compound; symmetry; case; measured; theory; result
barium zinc oxysulfide; P63mc, hexagonal; -; -; HSE06; frequency of the lowest Γ-point optical mode (negative values denote imaginary frequencies) 47.71 cm⁻¹
TiAu3In2; P4/mmm; -; -; MACE-MPA-0 (machine-learned potential); frequency of the lowest Γ-point optical mode (negative values denote imaginary frequencies) 28.10 cm⁻¹
zincblende gallium(III) nitride; F-43m, cubic; +2.4% biaxial strain in the (110) plane; unstrained GaN (zincblende, F-43m): electronic permittivity = 5.3 (300 K), refractive index = 2.5 (at 413 nm); r2SCAN+D4; "frequency of the lowest Γ-point optical mode (negative values denote imaginary frequencies) 507.1 cm⁻¹; one-third of the trace of the high-frequency dielectric tensor 5.658; n_avg (long-wavelength limit, mean over directions) 2.379"
Sc2AlN3; Immm, orthorhombic; at 5 GPa; -; PBEsol; "frequency of the lowest Γ-point optical mode (negative values denote imaginary frequencies) 163.2 cm⁻¹; lattice thermal conductivity at 300 K, averaged over x, y and z 17.68 W m-1 K-1; average lattice thermal conductivity of the isotopically pure crystal at 300 K 17.69 W m-1 K-1"
AsSCl; P3m1, trigonal; -; -; r2SCAN+D3(BJ); frequency of the lowest Γ-point optical mode (negative values denote imaginary frequencies) 86.61 cm⁻¹
ordered Ga0.8Al0.2P0.2As0.8; R3m, rhombohedral; -; -; GFN1-xTB (tight binding); frequency of the lowest Γ-point optical mode (negative values denote imaginary frequencies) 38.44 cm⁻¹
ordered Cd0.2Hg0.4Zn0.4S; Imm2, orthorhombic; -; -; PBEsol; "frequency of the lowest Γ-point optical mode (negative values denote imaginary frequencies) 19.22 cm⁻¹; lattice thermal conductivity at 300 K, averaged over x, y and z 1.748 W m-1 K-1; average lattice thermal conductivity of the isotopically pure crystal at 300 K 1.785 W m-1 K-1"
indium(III) sulfide; R-3c, rhombohedral; -2% biaxial strain in the (11-20) plane; -; MACE-MPA-0 (machine-learned potential); frequency of the lowest Γ-point optical mode (negative values denote imaginary frequencies) 59.94 cm⁻¹
Be2Cd3SSe4; Imm2, orthorhombic; -; -; PET-MAD-S 1.6 (machine-learned potential); frequency of the lowest Γ-point optical mode (negative values denote imaginary frequencies) 42.20 cm⁻¹
akimotoite (magnesium metasilicate); -; +4.5% shear strain between [11-20] and [0001]; -; rigid-ion Morse (force field); frequency of the lowest Γ-point optical mode (negative values denote imaginary frequencies) 187.8 cm⁻¹
Mg2SnZn2Te5; Imm2; on the lattice of Cd2SnZn2Te5; -; PBEsol; "frequency of the lowest Γ-point optical mode (negative values denote imaginary frequencies) 23.39 cm⁻¹; one-third of the trace of the high-frequency dielectric tensor 8.383; n_avg (long-wavelength limit, mean over directions) 2.895"
Sr2PdTeO6; C2/m; -; -; PBEsol; "frequency of the lowest Γ-point optical mode (negative values denote imaginary frequencies) 111.5 cm⁻¹; one-third of the trace of the high-frequency dielectric tensor 5.064; lattice thermal conductivity at 300 K, averaged over x, y and z 7.086 W m-1 K-1; average lattice thermal conductivity of the isotopically pure crystal at 300 K 7.123 W m-1 K-1; n_avg (long-wavelength limit, mean over directions) 2.250"
Zr3MnO; Pm-3m, cubic; -; -; BEEF-vdW; frequency of the lowest Γ-point optical mode (negative values denote imaginary frequencies) 131.1 cm⁻¹
SnSi2Ge3; Cm; -1% biaxial strain in the (001) plane; -; GFN1-xTB (tight binding); frequency of the lowest Γ-point optical mode (negative values denote imaginary frequencies) 48.47 cm⁻¹
TaPd; P4/mmm; -; -; BEEF-vdW; frequency of the lowest Γ-point optical mode (negative values denote imaginary frequencies) 121.8 cm⁻¹
YGaH6; R-3m; -1% biaxial strain in the (0001) plane; -; HSE06; frequency of the lowest Γ-point optical mode (negative values denote imaginary frequencies) -455.9 cm⁻¹
KLaSe2; R-3m, rhombohedral; -; -; PBEsol; "frequency of the lowest Γ-point optical mode (negative values denote imaginary frequencies) 93.18 cm⁻¹; lattice thermal conductivity at 300 K, averaged over x, y and z 3.556 W m-1 K-1; phonon thermal conductivity κ_ph in the plane normal to c at 300 K 4.583 W m-1 K-1; lattice thermal conductivity κ_L along c at 300 K 1.503 W m-1 K-1; average lattice thermal conductivity of the isotopically pure crystal at 300 K 3.624 W m-1 K-1"
MgSc3Mn2; P4/mmm, tetragonal; -; -; PBEsol; frequency of the lowest Γ-point optical mode (negative values denote imaginary frequencies) 96.90 cm⁻¹
CaZn2SO6; R-3; -; -; PBEsol; "frequency of the lowest Γ-point optical mode (negative values denote imaginary frequencies) 120.1 cm⁻¹; one-third of the trace of the high-frequency dielectric tensor 3.735; n_avg (long-wavelength limit, mean over directions) 1.933; Δn (n_e − n_o) -0.173"
In2TeSe; P-6m2; -; -; optPBE-vdW; frequency of the lowest Γ-point optical mode (negative values denote imaginary frequencies) 10.96 cm⁻¹
silver indium diselenide; R-3m, rhombohedral; +0.75% biaxial strain in the (11-20) plane; -; PBEsol; frequency of the lowest Γ-point optical mode (negative values denote imaginary frequencies) 45.14 cm⁻¹
H3SBr; R3m; +3% uniaxial strain along [1-100]; -; optB88-vdW; frequency of the lowest Γ-point optical mode (negative values denote imaginary frequencies) 115.4 cm⁻¹
BiTeF; P3m1, trigonal; -; -; r2SCAN+D3(BJ); frequency of the lowest Γ-point optical mode (negative values denote imaginary frequencies) 74.01 cm⁻¹
InGaAl2N3Sb; Pm, monoclinic; on the lattice of InGaAl2N3As; -; PET-MAD-S 1.6 (machine-learned potential); frequency of the lowest Γ-point optical mode (negative values denote imaginary frequencies) 53.36 cm⁻¹
RbK3Na2P2; P3m1; on the lattice of RbK3Na2As2; -; r2SCAN; frequency of the lowest Γ-point optical mode (negative values denote imaginary frequencies) 57.84 cm⁻¹
ordered In0.2Ga0.8As; R3m, rhombohedral; -; -; r2SCAN; frequency of the lowest Γ-point optical mode (negative values denote imaginary frequencies) 39.43 cm⁻¹
CaY2Te3; P-3m1, trigonal; -; -; PBEsol; "frequency of the lowest Γ-point optical mode (negative values denote imaginary frequencies) 80.54 cm⁻¹; phonon contribution to the basal-plane electrical resistivity at 300 K 42.91 μΩ-cm; c-axis ρ_e-ph at 300 K 158.5 μΩ-cm; electron-phonon interaction constant lambda 0.427; average distance an electron travels between collisions at 300 K 4.484 nm"
Al2S3; C2/m; -3% biaxial strain in the (001) plane; -; HSE06+D3(BJ); frequency of the lowest Γ-point optical mode (negative values denote imaginary frequencies) 35.62 cm⁻¹
Ta2WTi2C5; P3m1, trigonal; -; -; PET-OMat-S (machine-learned potential); frequency of the lowest Γ-point optical mode (negative values denote imaginary frequencies) 51.04 cm⁻¹
SrPd2Sn2; I4/mmm; -; -; rev-vdW-DF2; frequency of the lowest Γ-point optical mode (negative values denote imaginary frequencies) -40.01 cm⁻¹
HgZnSeS; Cc; +2.4% uniaxial strain along [010]; -; HSE06; frequency of the lowest Γ-point optical mode (negative values denote imaginary frequencies) 36.94 cm⁻¹
TaRhCoZn; I-4m2, tetragonal; at 10 GPa; -; PBEsol; frequency of the lowest Γ-point optical mode (negative values denote imaginary frequencies) 155.6 cm⁻¹